Simulation summary

Crystal, Symmetry, System, Theory, Remark, Result
Rb5KO2Te, No. 123, -, mBEEF, -, E_f -1.10 eV/atom
TiTeHI, No. 160, constrained to the TiSeHI lattice, HSE06+D3, -, theoretical lowest direct bandgap 2.107 eV
Cd3ZnSTe3, No. 160, -, PBEsol, doubtful: the gap is so narrow that the bands may be inverted, hole effective mass (harmonic mean over directions) 0.125 mₑ
HfRu3B, Pm-3m, -, HSE06, without LO-TO splitting, highest optical phonon frequency at Γ 656 cm⁻¹
In2AlP2As, No. 156, -4.5% equibiaxial strain in (0001), PBEsol, -, V/N 23.0 A^3/atom
ordered Sn0.125Ge0.75Si0.125, No. 82, +1% equibiaxial strain in (001), SevenNet-0 (machine-learned potential), -, strain energy E_s 0.817 meV/atom; avg. in-plane stress (+ = tension) 0.534 GPa
Sr6SnO8, Fm-3m, -, PBEsol, -, conduction-band effective mass 0.38 mₑ
As4Se3, No. 166, -, vdW-DF-cx, -, lowest optical phonon frequency at Γ (imaginary shown as negative) 34.78 cm⁻¹
W3Si5Ge, No. 5, -, SevenNet-0 (machine-learned potential), -, compression modulus 206 GPa
Cd3HgS2Se2, No. 25, -, HSE06, -, theoretical electronic band gap 1.22 eV
NaSnBr3, Cmc21, -, r²SCAN+rVV10, -, conduction-band effective mass 0.58 mₑ
Zn7S2Se3Te2, R3m, -, HSE06, -, conduction-band effective mass 0.15 mₑ